Simulation summary

crystal, system, theory, remark, desorption energy of the gaseous product [eV]
"Si0.5Ge0.5(100), with OH on each dimer's Si and H on its Ge, on alternate sides of the row", "etch step (*Ge)2(*GeH)Si(OH) + HF(g) + HF(g) → (*Ge)(*GeH)SiF(OH) + *GeH + HF(g) (HF breaking the Si-Ge back bond, with a second HF as the proton's relay), at the Si that starts bonded to O at 1.66, Ge at 2.39, Ge at 2.39 and Ge at 2.46 Å, whose 2.39 Å bond breaks, 1.22 nm² cell", rev-vdW-DF2//r²SCAN+rVV10, not checked against measurements; a better way to the gas may need less; one random arrangement of the alloy, 0.33
"Si(111), with one H on each top Si atom", "etch step (*Si)SiI3 + HI(g) → *SiH + SiI4(g) (HI breaking the last Si-Si back bond; once the site has reacted with 2 HI), 1.15 nm² cell", HSE06-D3(BJ)//r²SCAN+rVV10 with a ωB97M-V cluster correction, not checked against measurements; a better way to the gas may need less; may include the relief of strain in an etched pit; other bonds change too; the product probably lies well above its usual form, 0.75
SiO2(101) surface (α-cristobalite) bearing 4.9 OH/nm² as single silanols, "reaction O-Co(C5H5)* + HCOOH → O-Co(O2CH)* + CpH (co-reactant's ligand exchange; following O-H* + CoCp2 → O-Co(C5H5)* + CpH; the grafted Co is bonded to one O and one OH of the surface), A = 1.63 nm² per surface cell", HSE06-D3(BJ)//r²SCAN+rVV10, not checked against measurements; the reference surface isn't in its lowest form, 0.19
"NH2/NH-terminated β-Si3N4(0001) (6.0 and 6.0 nm⁻², respectively)", "etch step (*N)2TiF2 + HF(g) + H2O(g) → (*N)TiF3 + *NH + H2O(g) (HF breaking the Ti-N back bond, with H2O as the proton's relay; once the site has reacted with 1 HF; Ti in place of the reacting Si atom; the site also has a dative bond to *NH2), surface area of 1.50 nm² per cell", RPBE//r²SCAN+rVV10, not checked against measurements; a better way to the gas may need less, 0.20
"hydroxylated hexagonal La2O3(0001), with 10.0 OH per nm²", "etch step *La + *OH + HF(g) → *La-F + H2O(g) (HF turning OH into H2O), simulation cell of 1.20 nm²", rev-vdW-DF2//r²SCAN+rVV10, "not checked against measurements; a better way to the gas may need less; the surface has many forms, and lower ones may exist; the surface is metastable, as it has a lower form", 0.57